{"formula": "GaSbSe₂Te", "sg": "R3m", "xc": "PET-OMAD-S+D3(BJ) (machine-learned potential)", "formation energy per atom [eV atom⁻¹]": -0.25}
{"formula": "CGe₄Si₄Sn", "sg": "Imm2", "xc": "MACE-MPA-0 (machine-learned potential)", "formation energy per atom [eV atom⁻¹]": 0.20}
{"formula": "MoNbS₈W₂", "sg": "Pmm2", "xc": "PBE+D3(BJ)", "formation energy per atom [eV atom⁻¹]": -1.02}
{"formula": "MgMnS₂", "sg": "R3m", "xc": "DFT-PBEsol", "remark": "not the ground state", "formation energy per atom [eV atom⁻¹]": -0.90}
{"formula": "InPbS₂", "sg": "P4/mmm", "xc": "AM05", "formation energy per atom [eV atom⁻¹]": -0.40}
{"formula": "NbO₈Ti₂Zr", "sg": "C222", "xc": "DFT-PBE", "formation energy per atom [eV atom⁻¹]": -3.02}
{"formula": "Fe₆Si₆Ti", "sg": "P6/mmm", "xc": "PW91", "remark": "doubtful: it includes the strain energy of another functional's geometry", "formation energy per atom [eV atom⁻¹]": -0.40}
{"formula": "BiGeMgN", "sg": "P3m1", "xc": "DFT-r2SCAN", "formation energy per atom [eV atom⁻¹]": -0.08}
{"formula": "Ag₁₀LaNa", "sg": "P6/mmm", "xc": "optB88-vdW", "remark": "doubtful: it includes the strain energy of another functional's geometry", "formation energy per atom [eV atom⁻¹]": -0.07}
{"formula": "In₂SSe", "sg": "P6̄m2", "case": "P-6m2 order with 0% unlike pairs", "xc": "PBE+D3(BJ)", "formation energy per atom [eV atom⁻¹]": -0.53}
{"formula": "wurtzite ZnO", "sg": "P63mc", "xc": "SCAN", "remark": "doubtful: it includes the strain energy of another functional's geometry", "formation energy per atom [eV atom⁻¹]": -1.65, "expt.": "formation enthalpy = -348 kJ/mol (hexagonal, 293 K)"}
{"formula": "BGaNP", "sg": "P6̄m2", "xc": "PBE+D3(BJ)", "formation energy per atom [eV atom⁻¹]": -0.05}
{"formula": "AuCu₅Sn₂", "sg": "Amm2", "xc": "PET-OMAD-S (machine-learned potential)", "formation energy per atom [eV atom⁻¹]": -0.02}
{"formula": "MgPbO2", "sg": "P4mm", "xc": "DFT-PBEsol", "remark": "doubtful: it includes the strain energy of another functional's geometry", "formation energy per atom [eV atom⁻¹]": -1.70}
{"formula": "AuGaTe₂", "sg": "P4/nmm", "xc": "DFT-PBE", "remark": "doubtful: it includes the strain energy of another functional's geometry", "formation energy per atom [eV atom⁻¹]": -0.13}
{"formula": "AlGa₃P₂Sb₂", "sg": "Cm", "xc": "r²SCAN+rVV10", "remark": "doubtful: it includes the strain energy of another functional's geometry", "formation energy per atom [eV atom⁻¹]": -0.03}
{"formula": "Ti4ZnSiC2", "sg": "P-6m2", "xc": "vdW-DF2", "formation energy per atom [eV atom⁻¹]": -0.67}
{"formula": "Hg₄SSeTe₂", "sg": "P4/mmm", "xc": "PET-OMat-S (machine-learned potential)", "formation energy per atom [eV atom⁻¹]": 0.04}
{"formula": "sodium antimonate", "sg": "Cmcm", "xc": "DFT-PBEsol", "formation energy per atom [eV atom⁻¹]": -1.55}
{"formula": "NiPbC", "sg": "F-43m", "xc": "DFT-PBEsol", "formation energy per atom [eV atom⁻¹]": 1.53}
{"formula": "LiGaTe2", "sg": "R3m", "xc": "DFT-PBE", "formation energy per atom [eV atom⁻¹]": -0.55}
{"formula": "Al₂NP", "sg": "P3m1", "xc": "PET-OMat-S (machine-learned potential)", "formation energy per atom [eV atom⁻¹]": -0.74}
{"formula": "ZrMoN2", "sg": "R-3m", "xc": "WC", "remark": "doubtful: it includes the strain energy of another functional's geometry", "formation energy per atom [eV atom⁻¹]": -1.11}
{"formula": "AlAs₂Ga₂P", "sg": "I4̄m2", "xc": "DFT-PBE", "formation energy per atom [eV atom⁻¹]": -0.41}